First-principles data

| crystal | symmetry | case | functional | remark | result |
|---|---|---|---|---|---|
| ZB InP | - | Ti_i | r²SCAN+rVV10 with HSE06 band edges | a lower state may be missing; less sure for a partly filled d or f shell; an unsure finite-size correction | ε(3+/2+) − Ev 0.49 eV; Ec − ε(3+/2+) 0.93 eV |
| alpha-GaN | - | Li_Ga–O_N pair, lowest formation energy configuration for each q | DD-r²SCAN | not checked against measurements | acceptor ionization energy (0/-) 1.00 eV; pressure derivative of the (0/-1) level position above the valence-band maximum -9 meV/GPa; rate of change with pressure of EC − ET for the (0/-1) level 46 meV/GPa |
| monoclinic HfO2 | P21/c | Fe_Hf, total magnetization (μB): 5 for q = -1, 4 for q = -2 | HSE06 | - | ε(-/2-) − Ev 3.56 eV; Ec − ε(-/2-) 2.16 eV |
| InAl7N8 | Cm | interstitial Fe, an ordered alloy | DD-RSH-CAM | a lower state may be missing; less sure for a partly filled d or f shell; this method missed its lab check | ε(3+/2+) − Ev 1.15 eV; Ec − ε(3+/2+) 4.08 eV; ε(2+/+) − Ev 3.01 eV; Ec − ε(2+/+) 2.21 eV; ε(+/0) − Ev 4.92 eV; donor ionization energy (+/0) 0.30 eV |
| substitutional F on the S site in freestanding 1T-SnS2 monolayer | - | - | HSE06 | such values missed their lab check | acceptor ionization energy (0/-) 2.41 eV; Ec − ε(0/-) 0.11 eV; Fermi-level position of the 0/-1 charge-state transition, with the vacuum level as zero -5.03 eV |
| Si2ON2 | Cmc21 | Mo on Si's site | G₀W₀@r²SCAN + r²SCAN relaxation energies | less sure for a partly filled d or f shell; the host's gap may be too narrow; not converged with the cell's size; not checked against measurements | ε(2+/+) − Ev 1.47 eV |
| ferroelectric orthorhombic ZrO2 | - | C_i | DD-RSH-CAM | a lower state may be missing; this method missed its lab check | ε(4+/2+) − Ev 3.63 eV; Ec − ε(4+/2+) 2.84 eV; ε(2+/0) − Ev 4.11 eV; Ec − ε(2+/0) 2.35 eV; ε(0/2-) − Ev 4.14 eV; Ec − ε(0/2-) 2.33 eV |
| ordered Ga0.125Al0.875N | Cm | As_Al, ordered alloy, Wyckoff position 2a, coordinated by 4 N at an average distance of 1.90 Å | HSE06 | the host's gap may be too narrow | ε(2+/0) − Ev 3.14 eV; Ec − ε(2+/0) 2.09 eV; ε(0/2-) − Ev 4.51 eV; Ec − ε(0/2-) 0.72 eV |